{"compound": "monoclinic Cd3BeTe3S", "space_group": "Cm", "method": "r2SCAN", "remark": "doubtful: a label or description may not fit the structure that was computed", "average first-shell bond length around the Be site [Å]": 2.095}
{"compound": "monoclinic Cd2BeSTe2", "space_group": "Cm", "method": "r2SCAN", "average first-shell bond length around the Be site [Å]": 2.064}